Calculations on half-Heusler FeTaSb with MACE-MPA-0+D3(BJ) (machine-learned potential) yield a volume per atom of 17 Å3/atom. Calculations on ZnF2 (space group Fm-3m) with PBE+U yield a calculated E_gap of 3.6 eV. As measured, ZnF2 (P42/mnm) has a band gap of 7.0 eV. With MACE-MPA-0 (machine-learned potential), we obtain for IrCo3Si4 (space group R3) a Voigt–Reuss–Hill shear modulus of 115.3 GPa, a VRH Young's modulus of 300.2 GPa, a c11 of 396.9 GPa, a c12 of 165.7 GPa, a c13 of 176.5 GPa and a c33 of 435.8 GPa. Calculations on Sr2RuNbO6 (space group C2/m) (-1.6% biaxial strain in the (001) plane) with RPBE yield a density of states N(E) averaged over approximately EF ± 0.2 eV of 0.326 states/eV per atom, a spin polarisation in the vicinity of the Fermi level of -81.97 % and a largest on-site spin moment of 0.717 μ_B. Calculations on ordered Cd0.75Zn0.25F2 (space group Cmmm) with GLLB-SC yield an electron effective mass of 0.52 m₀. Calculations on Al2NP (space group R3m) (+2% biaxial strain in the (11-20) plane, other dimensions held) with PBEsol yield a calculated E_gap of 0.0 eV. With revPBE, we obtain for ordered Sn0.25Si0.75 (space group P-4m2) a calculated E_gap of 0.2 eV. Calculations on NbNaSe2 (space group P63/mmc) (under biaxial strain of +2.4% in the (0001) plane, other dimensions fixed) with GW (G₀W₀@PBEsol) yield a calculated E_gap of 0.7 eV. Calculations on NiCo7Fe8 (space group P4/mmm) ((001) plane strained biaxially by -1%) with PBE yield a volume per atom of 11 Å3/atom. With PET-OMat-S (machine-learned potential), we obtain for Pt3CoSi4 (space group Pm) a volume per atom of 14 Å3/atom. With PBEsol, we obtain for La2ScAlO6 (space group P4/mmm) (at 1.5 GPa) a directional harmonic mean hole mass ⟨1/mh*⟩⁻¹ of 0.747 m₀. Calculations on Tl2Ge2Cl3Br3 (space group P-4m2) with LDA (remark: without LO-TO splitting) yield a highest Γ-point phonon frequency of 226 cm^-1. With PBEsol, we obtain for TiZrGe2 (space group P-6m2) a bulk modulus K of 121 GPa. With rVV10, we obtain for TiHfN2F2 (space group P-4m2) an enthalpy of formation of -2.2 eV/atom. With PBEsol, we obtain for a nanosheet of VS2 a workfunction of 6.0 eV. With SevenNet-0 (machine-learned potential), we obtain for LaY4As5 (space group R-3m) a volume per atom of 26 Å3/atom. Calculations on cubic TiSrO3 ((001) plane strained biaxially by -1%) with LDA (remark: doubtful) yield a directional harmonic mean hole mass ⟨1/mh*⟩⁻¹ of 1.185 m₀. Calculations on Ni3Zn2O5 (space group R-3m) (ferromagnetic (11-20) sheets with alternating magnetization) with PBE yield a volume per atom of 10 Å3/atom. With PBE, we obtain for Sn3ZrS8 (space group R-3m) ((0001) plane strained biaxially by +1.5%) a strain energy of 2.801 meV per atom and a mean in-plane normal stress in the tension-positive convention of 1.187 GPa. Calculations on GeSc4Te7 (space group P-3m1) with rev-vdW-DF2 yield a volume per atom of 29 Å3/atom. Calculations on Bi7Br3 (space group C2/m) with PBEsol yield a volume per atom of 33 Å3/atom. Calculations on rock-salt BeO with PBEsol+D3(BJ) yield a relative energy vs. the P42/mnm polymorph of 375.0 meV per atom. Calculations on SnHfPb2O6 (space group Amm2) with PBE yield a calculated E_gap of 2.2 eV. Calculations on Al3Ga3P5As (space group Pmm2) with HSE06@PBE yield a calculated E_gap of 2.1 eV.